DFT results

According to r2SCAN, YAlN2 [I4_1/amd, no. 141] (fixed YScN2 cell) has a minimum optical phonon frequency ω_min at the Γ point (imaginary modes negative) of -301.9 cm⁻¹.
At the PET-MAD-S 1.6 (machine-learned potential) level, Rb2PbSnI6 [P4/mmm, no. 123] shows a minimum optical phonon frequency ω_min at the Γ point (imaginary modes negative) of -29.74 cm⁻¹.
At the WC level, Al2PAs [R3m, no. 160] shows a minimum optical phonon frequency ω_min at the Γ point (imaginary modes negative) of 85.34 cm⁻¹.
At the PBE level, YScGaN3 [I4mm, no. 107] (fixed YScInN3 cell) shows a minimum optical phonon frequency ω_min at the Γ point (imaginary modes negative) of -225.3 cm⁻¹.
At the PBE level, In2PAs [R3m, no. 160] shows a minimum optical phonon frequency ω_min at the Γ point (imaginary modes negative) of 48.14 cm⁻¹.
According to PET-OMAD-S+D3(BJ) (machine-learned potential), wurtzite cadmium(II) selenide [P6_3mc, no. 186] has a minimum optical phonon frequency ω_min at the Γ point (imaginary modes negative) of 27.90 cm⁻¹.
According to PBE+D3(BJ), 1T-hafnium(IV) selenide [P-3m1, no. 164] has a minimum optical phonon frequency ω_min at the Γ point (imaginary modes negative) of 100.9 cm⁻¹.
At the PET-MAD-S 1.6 (machine-learned potential) level, Ga3PAs2 [P3m1] (+1.5% biaxial strain in the (0001) plane) shows a minimum optical phonon frequency ω_min at the Γ point (imaginary modes negative) of 58.67 cm⁻¹.
At the LDA level, Sc2SeTe2 [R-3m] shows a minimum optical phonon frequency ω_min at the Γ point (imaginary modes negative) of 61.25 cm⁻¹.
According to PET-OMAD-S (machine-learned potential), ZrTiN2 [P-6m2, no. 187] (-0.75% (0001) biaxial strain) has a minimum optical phonon frequency ω_min at the Γ point (imaginary modes negative) of 205.3 cm⁻¹.
At the PBE level, MgAgP [Pnma, no. 62] shows a minimum optical phonon frequency ω_min at the Γ point (imaginary modes negative) of -27.55 cm⁻¹.
According to GFN1-xTB (tight binding), cubic boron monoarsenide (-2.4% (001) biaxial strain) has a minimum optical phonon frequency ω_min at the Γ point (imaginary modes negative) of 733.1 cm⁻¹.